Simulation summary

| crystal | symmetry | system | functional | remark | result |
|---|---|---|---|---|---|
| TaWTe4 | P-6m2, No. 187 | - | LDA | - | N(E) within ~0.4 eV of E_F 0.453 states/eV per atom |
| TaNb2C3 | Immm | (001) surface, 9.5 Å film | PET-MAD-S 1.6 (machine-learned potential) | - | surface energy γ 3.28 J/m² |
| HfNbSe4 | P2/m | - | PBE+D3(BJ) | - | N(E) within ~0.2 eV of E_F 0.423 states/eV per atom |
| ZnV2O6 | C2, No. 5 | H_i⁰ center, 36-atom cell, from the pure elements | r2SCAN | doubtful: it includes the strain energy of another functional's geometry | defect formation enthalpy ΔH_f -0.44 eV |